low-density amorphous structure of InGaZnO4 at 5.53 grams per cubic centimetre, Ga atom (bonded to 5 O; 3.77 Å from the defect) at interstitial H (charge -1; as H on metal; nearest metals In at 1.9 Å, In at 2.0 Å, Zn at 2.2 Å, Ga at 3.2 Å and Zn at 3.3 Å); HSE06 on r2SCAN geometries (remark: such values missed their lab check; a learned potential made the glass; usually not the lowest form at this charge); C_Q(⁷¹Ga): -22.5 MHz
α-quartz silica, S_O, net spin 1 μB at charge +1 and 0 μB at charge 0; HISS (remark: this method missed its lab check); (1+/0) level relative to the valence band maximum: 2.22 eV; donor ionization energy (1+/0): 6.75 eV